Computed values

tetragonal CsRbMgSe2 (I-4m2, no. 119) was studied in HSE12, where its computed direct band gap equals 2.430 eV and its median of the optical transition energies equals 6.010 eV.
Within BLYP, MgSiSe3 (R-3) is found to have a mean atomic volume of 23.0 A^3/atom.